Relaxed structures from a DFT study of these cases:
- an O vacancy with added N near the interface of amorphous HfO2 on monolayer WS2
- an O vacancy near the interface of amorphous HfO2 on monolayer WS2

They can include metastable forms and reference structures, such as a clean host or a free molecule. Learned potentials proposed many of the starting structures, and made any amorphous part.

A periodic cell (H8Hf46NO95S32W16, charge +3), relaxed in r2SCAN+rVV10:
198
Lattice="12.6808 0 0 0 10.9819 0 0 0 19.6542" pbc="T T T"
S 11.187 6.884 1.534
S 4.801 1.417 1.641
S 7.966 1.396 1.555
S 11.196 1.39 1.565
S 0.103 4.14 1.576
S 9.588 4.122 1.551
S 6.374 4.152 1.597
S 1.681 6.899 1.611
S 4.799 6.911 1.645
S 7.964 6.886 1.556
S 3.257 9.648 1.614
S 6.388 9.648 1.603
S 9.59 9.644 1.55
S 0.106 9.665 1.572
S 1.68 1.414 1.709
S 3.234 4.15 1.672
W 9.579 0.491 3.103
W 7.985 3.228 3.115
W 11.192 3.236 3.123
W 0.07 5.973 3.141
W 9.579 5.976 3.087
W 7.994 8.715 3.119
W 11.194 8.721 3.098
W 0.045 0.472 3.183
W 3.267 0.454 3.237
W 6.411 0.489 3.167
W 4.843 3.241 3.211
W 1.624 3.273 3.236
W 3.242 5.99 3.213
W 6.406 5.987 3.162
W 1.682 8.735 3.164
W 4.832 8.732 3.197
S 11.137 6.887 4.64
S 9.602 9.62 4.631
S 8.01 1.415 4.688
S 11.128 1.406 4.675
S 0.022 4.176 4.743
S 6.453 4.16 4.725
S 9.585 4.151 4.665
S 1.631 6.909 4.738
S 8.022 6.894 4.685
S 0.067 9.619 4.697
S 6.449 9.637 4.732
S 1.772 1.427 4.826
S 4.863 1.402 4.776
S 3.253 4.172 4.793
S 4.852 6.898 4.763
S 3.243 9.604 4.78
N 1.828 1.481 6.357
H 8.894 10.021 6.739
H 8.889 3.432 7.174
H 10.986 7.434 7.18
O 11.672 10.643 7.185
O 11.795 2.579 7.27
H 6.224 5.448 7.415
O 11.923 7.524 7.395
O 8.937 10.758 7.356
O 1.382 4.801 7.539
O 6.645 6.324 7.51
Hf 10.494 1.175 7.565
O 3.447 6.646 7.592
O 5.259 3.953 7.739
O 4.155 9.868 7.815
O 8.784 2.809 7.914
O 1.745 9.841 7.921
O 5.061 1.14 8.181
Hf 3.481 4.733 8.164
Hf 2.966 0.628 8.273
Hf 0.741 2.948 8.314
O 10.96 4.957 8.415
Hf 12.499 9.335 8.375
O 2.819 2.761 8.482
O 7.42 8.956 8.514
Hf 6.484 2.63 8.648
Hf 12.675 5.897 8.577
Hf 3.094 8.283 8.581
Hf 5.858 10.242 8.806
O 1.126 7.599 9.025
O 7.369 0.695 9.247
O 0.887 1.167 9.201
Hf 7.074 7.008 9.27
O 9.007 6.414 9.442
O 10.571 8.821 9.42
Hf 8.961 10.018 9.441
O 10.352 0.684 9.451
O 5.121 8.03 9.515
O 7.35 4.435 9.568
Hf 9.484 4.388 9.659
O 0.612 4.196 9.915
O 3.586 5.235 10.134
O 3.022 0.188 10.237
O 0.271 9.768 10.319
O 5.806 2.553 10.505
O 12.129 6.514 10.499
O 11.054 3.167 10.567
O 2.889 8.251 10.696
O 5.636 10.569 10.734
O 8.323 8.509 10.874
O 8.454 2.671 10.982
Hf 10.097 7.329 10.974
Hf 1.016 0.545 11.127
O 6.309 6.203 11.091
Hf 4.43 6.947 11.233
Hf 0.724 8.016 11.182
Hf 10.19 1.565 11.333
O 8.748 10.925 11.321
Hf 6.967 1.057 11.411
O 10.161 5.312 11.403
Hf 6.716 4.157 11.579
Hf 2.84 3.989 11.678
Hf 12.106 4.64 11.66
Hf 3.902 10.197 11.827
O 1.416 5.371 12.023
O 1.746 2.305 12.054
O 11.516 8.286 12.136
O 11.947 0.787 12.206
O 4.793 4.176 12.386
O 5.036 8.558 12.425
O 1.912 10.24 12.419
Hf 8.153 9.29 12.781
O 4.407 0.632 13.018
O 6.772 2.41 13.024
O 8.074 4.682 13.041
O 9.184 7.384 13.009
O 1.413 7.878 13.016
O 3.635 6.485 13.092
O 6.97 10.841 13.145
O 9.694 1.699 13.301
O 12.212 3.552 13.376
O 12.081 6.141 13.65
O 9.838 9.835 13.551
O 2.688 4.006 13.742
Hf 1.673 6.087 14.026
Hf 10.955 7.94 14.094
Hf 11.059 0.367 14.164
Hf 1.216 2.562 14.187
O 5.916 5.95 14.219
Hf 8.429 3.022 14.299
Hf 4.898 7.726 14.305
Hf 5.781 0.891 14.437
Hf 7.949 6.29 14.411
O 7.054 8.313 14.374
Hf 1.502 9.461 14.367
Hf 4.57 4.467 14.525
O 12.149 9.597 14.556
O 1.624 0.545 14.664
O 3.457 9.107 14.811
O 4.686 2.488 15.173
Hf 11.457 4.781 15.19
O 9.885 6.165 15.156
O 0.835 4.561 15.341
O 12.345 1.755 15.381
O 1.26 7.554 15.373
O 7.41 1.781 15.531
O 10.082 3.266 15.476
O 7.696 4.53 15.53
O 3.344 5.861 15.478
O 5.599 10.327 15.687
O 10.077 0.55 15.842
O 9.834 8.714 15.9
O 2.155 2.592 16.129
O 5.13 7.813 16.342
O 11.883 6.574 16.393
O 7.746 6.948 16.492
O 5.182 4.511 16.634
Hf 6.961 8.905 16.583
O 1.551 9.674 16.636
Hf 1.176 0.717 16.742
Hf 3.792 9.509 16.839
Hf 11.114 2.093 17.072
Hf 4.131 2.441 17.138
Hf 10.068 7.114 17.128
O 11.718 4.099 17.185
O 7.973 10.52 17.183
O 3.238 0.531 17.333
Hf 1.12 3.987 17.319
Hf 0.722 7.741 17.252
O 11.969 0.123 17.438
Hf 7.103 5.082 17.351
Hf 10.154 10.18 17.388
Hf 7.649 1.557 17.502
Hf 3.697 5.997 17.463
O 2.968 7.921 17.822
O 1.518 5.935 17.864
O 5.713 1.579 17.966
O 0.446 2.215 18.049
O 11.516 8.454 17.97
O 3.142 4 18.079
O 9.644 1.272 18.236
O 7.739 3.443 18.157
O 5.547 9.415 18.165
O 9.066 5.674 18.27
O 8.875 8.518 18.301
O 5.567 6.133 18.538
H 5.747 10.286 18.541
H 9.447 4.855 18.612
H 5.723 7.009 18.917
H 8.767 8.286 19.228

A periodic cell (H8Hf46NO95S32W16, charge +3), relaxed in r2SCAN+rVV10:
198
Lattice="12.6808 0 0 0 10.9819 0 0 0 19.6542" pbc="T T T"
S 1.458 1.504 1.542
S 4.598 1.509 1.539
S 7.756 1.499 1.487
S 10.976 1.5 1.509
S 6.177 4.236 1.521
S 9.376 4.216 1.499
S 12.561 4.223 1.515
S 1.46 6.984 1.509
S 7.762 6.982 1.483
S 10.963 6.965 1.464
S 6.184 9.749 1.529
S 9.375 9.745 1.473
S 12.575 9.749 1.473
S 3.046 9.751 1.522
S 3.026 4.243 1.567
S 4.592 7.006 1.552
W 9.357 0.583 3.031
W 9.357 6.067 3.031
W 7.783 8.815 3.047
W 10.978 8.814 3.009
W 3.029 0.585 3.108
W 6.195 0.588 3.09
W 12.55 0.569 3.082
W 1.443 3.325 3.12
W 4.615 3.33 3.115
W 7.781 3.326 3.06
W 10.959 3.329 3.078
W 3.027 6.079 3.111
W 6.198 6.075 3.079
W 12.546 6.066 3.056
W 1.454 8.817 3.063
W 4.617 8.829 3.102
S 7.794 1.503 4.627
S 10.916 1.473 4.608
S 6.22 4.25 4.647
S 9.363 4.253 4.623
S 1.428 6.994 4.643
S 7.798 6.995 4.612
S 10.932 6.987 4.566
S 9.394 9.712 4.562
S 12.545 9.704 4.599
S 1.432 1.485 4.678
S 4.618 1.496 4.67
S 3.032 4.258 4.691
S 12.524 4.259 4.653
S 4.631 6.993 4.66
S 3.023 9.725 4.658
S 6.223 9.733 4.655
H 11.371 7.689 6.622
H 8.688 9.928 6.745
H 8.826 3.449 7.132
O 11.541 10.526 7.222
O 11.696 2.391 7.331
H 6.259 5.451 7.262
O 12.093 7.667 7.27
Hf 10.334 1.045 7.404
O 6.813 6.226 7.447
O 8.651 10.645 7.396
O 3.259 6.577 7.487
N 3.025 2.602 7.71
O 8.738 2.851 7.897
O 5.206 3.991 7.851
O 1.82 9.837 7.895
O 5.109 1.165 8.047
O 4.281 9.746 8
O 1.239 4.546 8.087
Hf 3.408 4.769 8.174
Hf 3.033 0.432 8.328
Hf 12.663 6.077 8.433
Hf 12.583 9.409 8.437
O 11.218 4.745 8.541
Hf 6.111 10.379 8.548
O 7.431 8.818 8.645
Hf 6.529 2.706 8.669
Hf 3.213 8.141 8.665
Hf 0.001 3.007 8.901
O 3.09 2.608 8.967
O 1.2 7.622 9.055
O 0.942 1.228 9.23
O 7.377 0.822 9.293
Hf 7.097 6.836 9.261
O 10.277 0.637 9.353
O 9.13 6.322 9.434
O 5.066 7.45 9.46
O 10.683 8.761 9.467
Hf 9.044 9.886 9.481
O 7.362 4.471 9.586
Hf 9.515 4.323 9.703
O 3.497 5.211 10.149
O 3.072 0.094 10.246
O 11.205 3.024 10.397
O 12.23 6.411 10.4
O 0.428 9.722 10.395
O 5.839 2.561 10.524
O 5.685 10.371 10.486
O 0.933 3.736 10.622
O 3.024 8.17 10.774
O 8.612 2.78 10.948
O 8.48 8.443 10.927
Hf 10.179 7.237 11.005
Hf 1.132 0.535 11.208
O 6.493 6.181 11.219
Hf 0.842 7.904 11.223
Hf 10.165 1.486 11.281
Hf 4.549 6.692 11.35
O 8.715 10.906 11.279
Hf 6.781 0.929 11.424
O 10.275 5.195 11.424
Hf 6.782 4.127 11.634
Hf 2.721 3.967 11.683
Hf 4.011 10.046 11.75
Hf 12.232 4.677 11.856
O 11.992 0.769 12.126
O 1.494 5.582 12.078
O 11.635 8.153 12.119
O 2.02 2.096 12.293
O 4.815 4.388 12.307
O 5.192 8.481 12.386
O 2.11 10.259 12.49
O 4.854 0.598 12.67
Hf 8.27 9.257 12.812
O 6.852 2.412 12.993
O 9.313 7.334 13.041
O 8.166 4.662 13.064
O 1.464 7.911 13.086
O 7.161 10.833 13.216
O 9.771 1.683 13.253
O 3.722 6.548 13.3
O 12.36 3.47 13.415
O 9.99 9.806 13.485
O 2.716 4.067 13.736
O 12.153 6.064 13.677
Hf 11.164 0.386 14.143
Hf 1.766 6.112 14.124
Hf 11.062 7.935 14.112
Hf 1.375 2.513 14.273
Hf 8.519 2.995 14.289
O 6.006 5.969 14.282
Hf 5.064 7.807 14.334
Hf 5.882 0.879 14.443
Hf 8.057 6.259 14.44
O 7.205 8.298 14.405
Hf 1.603 9.462 14.426
Hf 4.61 4.525 14.54
O 12.25 9.623 14.519
O 1.794 0.513 14.756
O 3.544 9.076 14.853
O 4.709 2.463 15.085
O 9.998 6.141 15.193
Hf 11.541 4.743 15.28
O 12.461 1.689 15.393
O 0.911 4.539 15.41
O 1.276 7.557 15.441
O 7.472 1.756 15.503
O 10.185 3.211 15.46
O 7.811 4.495 15.535
O 3.347 5.748 15.61
O 5.676 10.268 15.613
O 10.176 0.512 15.811
O 9.979 8.674 15.872
O 2.256 2.577 16.19
O 5.228 7.794 16.376
O 11.975 6.489 16.51
O 7.848 6.911 16.502
O 5.277 4.442 16.619
Hf 7.057 8.864 16.632
O 1.632 9.639 16.707
Hf 1.283 0.679 16.813
Hf 3.875 9.471 16.887
Hf 11.212 2.035 17.087
Hf 4.231 2.436 17.118
O 8.07 10.504 17.098
O 11.791 4.03 17.232
Hf 10.152 7.087 17.156
O 3.344 0.503 17.348
Hf 0.799 7.705 17.346
Hf 1.206 3.964 17.383
Hf 7.205 5.037 17.36
Hf 10.241 10.153 17.375
O 12.051 0.085 17.452
Hf 7.738 1.522 17.492
Hf 3.775 5.947 17.55
O 5.804 1.527 17.91
O 3.051 7.877 17.852
O 1.601 5.896 17.957
O 11.578 8.44 17.988
O 0.53 2.175 18.075
O 7.844 3.395 18.139
O 3.244 3.953 18.116
O 5.636 9.465 18.147
O 9.723 1.21 18.21
O 9.146 5.638 18.265
O 8.909 8.511 18.253
O 5.676 6.043 18.536
H 5.805 10.349 18.513
H 9.53 4.865 18.695
H 5.847 6.78 19.136
H 8.783 8.347 19.194

A periodic cell (H8Hf46NO95S32W16, charge +4, net moment 1 μB), relaxed in r2SCAN+rVV10:
198
Lattice="12.6808 0 0 0 10.9819 0 0 0 19.6542" pbc="T T T"
S 10.986 6.909 1.446
S 1.486 1.445 1.529
S 7.778 1.444 1.476
S 10.997 1.445 1.491
S 4.622 1.45 1.535
S 6.196 4.184 1.511
S 9.393 4.163 1.482
S 12.589 4.168 1.496
S 1.488 6.926 1.501
S 4.616 6.946 1.548
S 7.78 6.923 1.475
S 3.071 9.692 1.518
S 6.204 9.69 1.524
S 9.401 9.693 1.455
S 12.599 9.692 1.457
S 3.054 4.185 1.56
W 9.382 0.53 3.014
W 7.801 3.273 3.042
W 9.381 6.012 3.012
W 12.566 6.011 3.036
W 1.474 8.759 3.049
W 7.807 8.759 3.028
W 11.001 8.757 2.988
W 3.052 0.526 3.1
W 6.217 0.53 3.078
W 12.569 0.516 3.06
W 1.466 3.267 3.102
W 4.639 3.272 3.105
W 10.982 3.275 3.051
W 3.05 6.021 3.1
W 6.218 6.018 3.07
W 4.638 8.768 3.095
S 10.956 6.928 4.545
S 9.42 9.658 4.534
S 7.82 1.447 4.607
S 10.945 1.429 4.585
S 6.245 4.192 4.635
S 9.39 4.197 4.598
S 12.546 4.2 4.626
S 1.446 6.936 4.624
S 7.824 6.938 4.596
S 3.041 9.665 4.642
S 6.252 9.674 4.635
S 12.56 9.655 4.575
S 1.448 1.427 4.656
S 4.643 1.438 4.661
S 3.053 4.196 4.673
S 4.652 6.933 4.652
H 11.282 7.9 6.672
H 8.783 9.905 6.737
H 8.83 3.436 7.148
O 11.703 10.666 7.142
O 12.075 7.812 7.215
O 11.762 2.514 7.291
O 8.934 10.632 7.35
Hf 10.442 1.115 7.439
H 6.212 5.43 7.412
O 6.695 6.272 7.518
O 3.347 6.619 7.591
N 2.762 2.672 7.691
O 8.752 2.822 7.899
O 5.251 3.979 7.857
O 4.225 9.849 7.878
O 1.83 9.945 7.935
O 1.21 4.774 8.108
O 5.139 1.127 8.206
Hf 3.426 4.732 8.2
Hf 3.045 0.61 8.371
Hf 12.562 6.202 8.42
O 11.186 4.8 8.539
Hf 12.598 9.536 8.45
Hf 6.515 2.643 8.647
Hf 3.151 8.273 8.606
O 7.481 8.887 8.574
Hf 0.144 3.091 8.832
Hf 5.957 10.228 8.808
O 1.131 7.737 9.025
O 3.029 2.731 9.058
O 7.453 0.669 9.271
O 0.867 1.228 9.254
Hf 7.125 6.923 9.279
O 10.392 0.654 9.373
O 9.118 6.355 9.423
Hf 9.051 9.957 9.438
O 5.156 7.918 9.508
O 10.683 8.778 9.452
O 7.407 4.448 9.616
Hf 9.52 4.333 9.707
O 3.584 5.279 10.182
O 3.087 0.178 10.305
O 11.255 3.068 10.381
O 12.218 6.471 10.422
O 0.372 9.8 10.433
O 5.927 2.525 10.534
O 0.948 3.767 10.62
O 2.952 8.236 10.722
O 5.716 10.531 10.736
O 8.435 8.473 10.904
O 8.637 2.688 10.966
Hf 10.167 7.281 10.986
O 6.381 6.195 11.137
Hf 1.158 0.593 11.193
Hf 0.81 7.992 11.212
Hf 10.283 1.514 11.285
Hf 4.484 6.895 11.26
O 8.868 10.904 11.317
Hf 7.052 1.014 11.403
O 10.264 5.227 11.411
Hf 6.739 4.148 11.62
Hf 2.75 4.009 11.664
Hf 12.236 4.705 11.807
Hf 3.989 10.165 11.87
O 1.48 5.585 12.076
O 12.04 0.795 12.217
O 11.594 8.2 12.151
O 1.998 2.147 12.309
O 4.832 4.196 12.385
O 5.124 8.543 12.441
O 2.029 10.252 12.493
Hf 8.257 9.268 12.804
O 4.554 0.596 13.03
O 6.887 2.39 13.02
O 8.151 4.667 13.038
O 9.28 7.356 13.034
O 1.464 7.918 13.076
O 3.719 6.52 13.17
O 7.093 10.828 13.155
O 9.809 1.673 13.292
O 12.328 3.538 13.425
O 9.949 9.828 13.572
O 2.697 4.096 13.748
O 12.143 6.111 13.68
Hf 11.217 0.358 14.113
Hf 1.772 6.13 14.093
Hf 11.032 7.928 14.125
Hf 1.341 2.561 14.242
O 5.992 5.941 14.248
Hf 8.521 3.003 14.284
Hf 4.999 7.741 14.326
Hf 8.025 6.258 14.412
O 7.157 8.294 14.383
Hf 1.599 9.465 14.413
Hf 5.889 0.879 14.456
Hf 4.613 4.479 14.499
O 12.237 9.585 14.561
O 1.729 0.539 14.735
O 3.541 9.096 14.87
O 4.764 2.491 15.148
Hf 11.543 4.78 15.243
O 9.962 6.142 15.181
O 12.427 1.744 15.393
O 0.91 4.591 15.425
O 1.327 7.578 15.443
O 7.546 1.749 15.546
O 10.181 3.234 15.494
O 7.785 4.49 15.525
O 3.419 5.856 15.531
O 5.709 10.304 15.688
O 10.278 0.459 15.9
O 9.831 8.703 15.935
O 2.246 2.609 16.18
O 11.935 6.61 16.419
O 5.232 7.808 16.369
O 7.817 6.896 16.479
O 5.252 4.475 16.648
Hf 7.056 8.866 16.594
O 1.606 9.687 16.725
Hf 1.324 0.727 16.756
Hf 3.897 9.5 16.885
Hf 11.173 2.127 17.08
Hf 4.235 2.486 17.135
Hf 10.096 7.082 17.144
O 11.781 4.114 17.241
O 8.051 10.522 17.196
O 11.963 0.105 17.322
O 3.346 0.538 17.321
Hf 7.168 5.056 17.345
Hf 0.779 7.753 17.31
Hf 1.188 3.997 17.378
Hf 7.708 1.562 17.537
Hf 3.772 5.997 17.502
Hf 10.111 10.113 17.473
O 3.045 7.914 17.843
O 1.565 5.942 17.899
O 5.78 1.586 17.969
O 0.473 2.158 18.04
O 11.499 8.48 18.008
O 3.208 4.012 18.105
O 9.718 1.255 18.225
O 7.835 3.434 18.161
O 5.646 9.407 18.171
O 9.109 5.664 18.29
O 8.814 8.458 18.284
O 5.656 6.112 18.53
H 5.85 10.262 18.579
H 9.477 4.865 18.688
H 5.827 6.956 18.969
H 8.638 8.194 19.194

A periodic cell (H8Hf46NO95S32W16, charge +3), relaxed in r2SCAN+rVV10:
198
Lattice="12.6808 0 0 0 10.9819 0 0 0 19.6542" pbc="T T T"
S 8.176 1.243 1.532
S 11.38 1.238 1.491
S 0.313 3.995 1.499
S 9.781 3.979 1.499
S 8.161 6.739 1.549
S 11.383 6.731 1.492
S 0.31 9.498 1.527
S 9.793 9.482 1.523
S 1.894 1.248 1.62
S 5.048 1.273 1.576
S 3.451 4 1.621
S 6.577 4.011 1.578
S 1.895 6.738 1.564
S 5.016 6.753 1.639
S 3.472 9.469 1.573
S 6.605 9.483 1.582
W 0.233 0.344 3.11
W 3.514 0.311 3.148
W 6.622 0.33 3.138
W 9.796 0.33 3.07
W 1.826 3.114 3.143
W 8.194 3.085 3.084
W 11.403 3.078 3.053
W 0.276 5.815 3.083
W 9.785 5.819 3.057
W 1.878 8.563 3.122
W 8.209 8.568 3.113
W 11.398 8.563 3.064
W 5.043 3.07 3.177
W 3.445 5.83 3.18
W 6.612 5.83 3.159
W 5.042 8.573 3.177
S 11.35 1.276 4.627
S 9.809 3.99 4.623
S 11.354 6.718 4.604
S 0.267 9.483 4.649
S 9.825 9.473 4.628
S 1.964 1.163 4.691
S 5.062 1.24 4.739
S 8.232 1.268 4.652
S 0.241 4.001 4.677
S 3.424 3.993 4.738
S 6.65 3.99 4.71
S 1.824 6.745 4.695
S 5.04 6.74 4.748
S 8.238 6.735 4.675
S 3.442 9.463 4.723
S 6.655 9.485 4.716
N 1.981 1.149 6.198
H 10.997 8.078 6.832
H 8.393 10.06 6.789
O 11.651 10.74 7.131
H 8.75 3.487 7.153
O 11.859 7.917 7.233
O 8.924 10.644 7.335
O 11.687 2.596 7.359
H 6.051 5.505 7.432
Hf 10.383 1.181 7.475
O 6.547 6.34 7.521
O 3.262 6.639 7.608
O 5.061 3.997 7.833
O 4.082 9.893 7.843
O 8.642 2.859 7.888
O 1.702 9.913 7.93
O 1.07 4.914 7.95
O 4.928 1.21 8.215
Hf 3.265 4.752 8.24
Hf 2.842 0.698 8.26
O 2.461 2.796 8.322
O 10.882 4.955 8.412
Hf 12.341 6.238 8.364
O 7.31 8.987 8.527
Hf 12.478 9.6 8.493
Hf 3.003 8.313 8.59
Hf 6.367 2.693 8.651
Hf 0.392 3.037 8.695
Hf 5.769 10.31 8.819
O 0.965 7.757 8.993
O 7.291 0.746 9.205
O 0.726 1.099 9.225
Hf 6.96 7.026 9.283
O 10.3 0.667 9.372
O 8.913 6.41 9.446
Hf 8.906 10.002 9.419
O 5.009 8.008 9.529
O 10.526 8.815 9.46
O 7.241 4.47 9.59
Hf 9.376 4.383 9.666
O 3.457 5.233 10.18
O 2.968 0.247 10.251
O 11.113 3.162 10.39
O 12.064 6.444 10.383
O 5.762 2.573 10.529
O 0.866 3.747 10.539
O 0.255 9.784 10.483
O 2.788 8.235 10.696
O 5.622 10.589 10.752
O 8.478 2.711 10.925
O 8.251 8.518 10.871
Hf 9.998 7.309 10.98
O 6.215 6.243 11.114
Hf 1.02 0.592 11.211
Hf 0.659 7.939 11.191
Hf 10.182 1.585 11.258
Hf 4.323 6.948 11.272
O 8.726 10.956 11.277
Hf 6.949 1.095 11.397
O 10.109 5.269 11.401
Hf 6.591 4.201 11.605
Hf 2.624 4.022 11.724
Hf 12.076 4.665 11.727
Hf 3.863 10.247 11.834
O 1.32 5.59 12.047
O 11.454 8.197 12.116
O 11.905 0.851 12.2
O 1.868 2.179 12.318
O 4.687 4.238 12.398
O 4.957 8.59 12.43
O 1.935 10.317 12.507
Hf 8.1 9.324 12.773
O 4.422 0.666 13.003
O 6.745 2.46 12.995
O 7.994 4.736 13.027
O 9.121 7.409 13.006
O 1.326 7.963 13.052
O 9.654 1.758 13.234
O 3.569 6.554 13.166
O 6.972 10.905 13.152
O 12.211 3.578 13.394
O 9.803 9.865 13.51
O 12.021 6.168 13.704
O 2.554 4.136 13.774
Hf 10.994 0.427 14.149
Hf 1.59 6.167 14.081
Hf 10.895 7.986 14.092
Hf 1.203 2.574 14.268
Hf 8.394 3.074 14.266
O 5.85 6.001 14.254
Hf 4.85 7.795 14.329
Hf 5.746 0.942 14.442
Hf 7.89 6.331 14.413
O 7.01 8.36 14.37
Hf 1.447 9.516 14.411
Hf 4.471 4.539 14.521
O 12.087 9.658 14.527
O 1.614 0.567 14.771
O 3.387 9.122 14.875
O 4.61 2.539 15.147
O 9.836 6.225 15.165
Hf 11.402 4.829 15.252
O 12.297 1.766 15.394
O 0.767 4.618 15.418
O 1.142 7.617 15.425
O 7.373 1.843 15.505
O 10.045 3.297 15.456
O 7.667 4.571 15.52
O 3.263 5.912 15.535
O 5.55 10.366 15.672
O 10.017 0.59 15.83
O 9.789 8.761 15.892
O 2.108 2.641 16.19
O 5.092 7.868 16.37
O 11.812 6.574 16.492
O 7.694 6.988 16.49
O 5.125 4.534 16.637
Hf 6.91 8.95 16.593
O 1.488 9.703 16.718
Hf 1.135 0.742 16.811
Hf 3.739 9.544 16.885
Hf 11.067 2.118 17.079
Hf 4.087 2.499 17.135
Hf 9.992 7.162 17.14
O 11.645 4.111 17.234
O 7.922 10.576 17.162
Hf 7.052 5.113 17.336
Hf 0.648 7.779 17.314
O 3.198 0.572 17.375
Hf 1.055 4.033 17.377
Hf 10.092 10.223 17.385
O 11.904 0.157 17.459
Hf 7.609 1.608 17.476
Hf 3.639 6.03 17.5
O 5.676 1.622 17.936
O 1.454 5.977 17.931
O 2.925 7.952 17.866
O 11.429 8.508 17.993
O 0.388 2.245 18.089
O 3.095 4.045 18.113
O 9.589 1.308 18.233
O 7.695 3.483 18.151
O 5.508 9.489 18.18
O 9.011 5.704 18.265
O 8.772 8.569 18.29
O 5.536 6.168 18.523
H 5.703 10.373 18.531
H 9.399 4.888 18.603
H 5.7 7.044 18.897
H 8.658 8.361 19.222
